Computed values

Formula, Space group, Case, experiment, Method, Remark, Result
Cd3HgTe4, Pc, -, "Cd0.75Hg0.25Te (alloy, F-43m): optical gap 1.15 eV (film, electrodeposited as x = 0.72, annealed at 300 C with Hg loss, optical absorption)", r2SCAN, -, computed electronic band gap 0.65 eV
tetragonal Ga2 Mg1 Te4, I422, at p = 4 GPa, -, MS2, -, density of states N(E) averaged over approximately E_F ± 0.2 eV 0.075 states/eV per atom
tetragonal Fe2 Ni1 W1, P4/mmm, (001) plane strained biaxially by -0.8%, -, PBEsol, -, (001) out-of-plane strain 0.987 %
Hg5S3Se2, Cm, -, -, SevenNet-0 (machine-learned potential), -, Hill-averaged shear modulus G_H 11.04 GPa; aggregate Young's modulus Y (VRH) 30.63 GPa; VRH Poisson's ratio 0.387; polycrystalline P-wave velocity 2.858 km/s; polycrystalline transverse sound velocity 1.229 km/s; θ_D^el 135.3 K
La3O, P6322, -, -, r2SCAN+SOC, -, density of states N(E) averaged over approximately E_F ± 0.2 eV 1.074 states/eV per atom
tetragonal Bi2 La1 Pb1, P4/mmm, -, -, MS-PBEl, -, formation enthalpy -0.60 eV per atom
tetragonal Bi2 Cl1 La1 O4, P4/mmm, (001) plane strained biaxially by -0.5%, -, HISS, -, electron band mass 0.30 m0
orthorhombic Mn1 Ni5, Cmmm, -, -, MEAM (force field), -, K_0 181 GPa
tetragonal B2 Hf3, P4/mbm, -, -, PET-OMat-S (machine-learned potential), -, Hill-averaged shear modulus G_H 80.72 GPa; aggregate Young's modulus Y (VRH) 206.4 GPa; elastic tensor component C11 267.0 GPa; elastic tensor component C12 98.81 GPa; elastic tensor component C13 113.9 GPa; elastic tensor component C33 215.9 GPa
Fe2CoGe, F-43m, -, -, PBEsol+SOC, -, density of states N(E) averaged over approximately E_F ± 0.2 eV 0.487 states/eV per atom; largest atomic spin magnetic moment 2.619 μB; maximum absolute m_orb over all atomic sites 0.051 μB
tetragonal Ba4 Bi1 I1 Te2, I4/mmm, -, -, M06-SX, -, computed minimum direct band gap 1.117 eV; hole effective mass (harmonic mean over directions) 0.356 m0
orthorhombic Cd2 Hg2 Se1 Te3, Fmm2, -, -, LDA, doubtful: it includes the strain energy of another functional's geometry, formation enthalpy -0.27 eV per atom